DFT results

A Sb(Al) center in α-Al2O3 (R-3c) was studied in DD-RSH-CAM, where its highest stable charge equals 2 e and its lowest stable charge equals -4 e.

A W(i) center in 4H-SiC was studied in DFT-HSE06 (remark: a lower state may be missing; a charge may not be stable; this method missed its lab check), where its highest stable charge equals 4 e.

A P(La) center in hexagonal La2O3 was studied in DD-RSH-CAM (remark: a further charge may be stable), where its highest stable charge equals 2 e and its lowest stable charge equals 0.00 e.

An Al(i) center in HfO2 (Pca21) was studied in DD-RSH-CAM (remark: a lower state may be missing; a further charge may be stable; this method missed its lab check), where its highest stable charge equals 3 e and its lowest stable charge equals -1 e.

Within DFT-HSE06, interstitial H in ferroelectric LiTaO3 (R3c) (remark: a lower state may be missing) is found to have a highest stable charge of 1 e and a lowest stable charge of -1 e.

Within r2SCAN with HSE06 band edges, a K(Si) center in α-Si3N4 (on the 6c site with 4 N neighbours at a mean 1.74 Å) (remark: a further charge may be stable) is found to have a highest stable charge of 0.00 e and a lowest stable charge of -3 e.

A Na(Ge) center in ordered Ge0.25Si0.75 (P-4m2) (an ordered alloy) was studied in r2SCAN with HSE06 band edges (remark: a further charge may be stable; this method missed its lab check), where its highest stable charge equals 1 e and its lowest stable charge equals -1 e.

A F(i) center in hafnon (HfSiO4) was studied in DD-RSH-CAM (remark: a lower state may be missing; the guest may have taken a host atom's site; this method missed its lab check), where its highest stable charge equals 3 e.

Interstitial F in Ta3N5 (Cmcm) was studied in DFT-HSE06 (remark: a lower state may be missing; the guest may have taken a host atom's site; this method missed its lab check), where its highest stable charge equals 3 e.

Within DD-RSH-CAM, a N(O) center in ordered Hf0.5Zr0.5O2 (Cmmm) (on the 4g site with 1 Hf + 2 Zr neighbours at a mean 2.10 Å) (remark: a further charge may be stable; this method missed its lab check) is found to have a highest stable charge of 5 e and a lowest stable charge of -1 e.

Within DFT-HSE06, a Hf(Mo) center in alpha-MoTe2 is found to have a highest stable charge of 0.00 e and a lowest stable charge of -2 e.

An In(Ce) center in ceria (CeO2) was studied in DD-RSH-CAM (remark: a further charge may be stable; this method missed its lab check), where its highest stable charge equals 2 e and its lowest stable charge equals -1 e.

Within r2SCAN with HSE06 band edges, a Fe(i) center in zincblende Ge0.5Si0.5 (remark: a lower state may be missing; a further charge may be stable) is found to have a highest stable charge of 1 e and a lowest stable charge of 0.00 e.

Within DFT-HSE06, a F(Se) center in monoclinic As2Se3 (on the 4e site with 2 As neighbours at a mean 2.41 Å) (remark: this method missed its lab check) is found to have a highest stable charge of 1 e and a lowest stable charge of -1 e.

Within DD-RSH-CAM, a Re(Mo) center in 3R-MoS2 (R3m) (remark: a further charge may be stable) is found to have a highest stable charge of 1 e and a lowest stable charge of 0.00 e.

A W(Si) center in sinoite (Si2ON2) was studied in DD-RSH-CAM, where its highest stable charge equals 2 e and its lowest stable charge equals -3 e.